[r2SCAN meta-GGA] Ir2CuGe [No. 225]: 4p orbital population per Ge atom (occupied states) = 2.8, occupied Ge 4p band centre relative to E_F = -5.52 eV
[r2SCAN meta-GGA] Ti5Pd6Al [No. 71]: 3d orbital population per Ti atom (occupied states) = 2.8, occupied Ti 3d band centre relative to E_F = -1.96 eV, 4d orbital population per Pd atom (occupied states) = 9.2, occupied Pd 4d band centre relative to E_F = -3.97 eV, 3p orbital population per Al atom (occupied states) = 2.5, occupied Al 3p band centre relative to E_F = -3.57 eV
[r2SCAN meta-GGA] Rh5AuZn6 [No. 71]: 4d orbital population per Rh atom (occupied states) = 8.8, occupied Rh 4d band centre relative to E_F = -1.96 eV, 5d orbital population per Au atom (occupied states) = 9.7, occupied Au 5d band centre relative to E_F = -5.09 eV, 3d orbital population per Zn atom (occupied states) = 10, occupied Zn 3d band centre relative to E_F = -6.89 eV
[r2SCAN meta-GGA] SrHfTaIr2 [I-4m2]: 5d orbital population per Hf atom (occupied states) = 3.1, occupied Hf 5d band centre relative to E_F = -2.66 eV, 5d orbital population per Ta atom (occupied states) = 4.0, occupied Ta 5d band centre relative to E_F = -2.51 eV, 5d orbital population per Ir atom (occupied states) = 8.0, occupied Ir 5d band centre relative to E_F = -3.29 eV